r²SCAN+rVV10 gives a single Ta atom adsorbed on the pristine β-Si3N4(0001) surface (remark: the surface is metastable, as it has a lower form) a distance to the nearest N atom (at its lowest site) of 2.03 Å, a height above the clean surface's outermost atom (at its lowest site) of 0.19 Å, a Bader charge (at its lowest site) of 1.90 e and a magnitude of its Hirshfeld spin moment (at its lowest site) of 0.94 μB.

r²SCAN+rVV10 predicts that a single Fe adatom on bare GaN(10-10) (remark: a lower site may have been missed; the adatom is metastable, as it's lower once it enters or rearranges the surface) has a distance to the nearest N atom (at its lowest site) of 1.93 Å, a height above the clean surface's outermost atom (at its lowest site) of 1.56 Å, a Bader charge (at its lowest site) of 0.46 e and a magnitude of its Hirshfeld spin moment (at its lowest site) of 3.76 μB.